Crystal  Space group  Theory  Remark  Result
Hf5Ni4Ge  P4/mmm  HISS  -  computed band gap 0.00 eV
ZnGa2S4  P-3m1  r²SCAN+D3(BJ)  -  average electron effective mass 0.25 m₀
Ba2Sc2O5  C2/m  LDA  doubtful: it includes the strain energy of another functional's geometry  formation energy per atom -3.65 eV per atom
USn  I4_1/amd, #141  HSE06  doubtful: it relaxed to a cell whose proportions differ from the given one's by over 8%  average volume per atom 28.2 Å³ per atom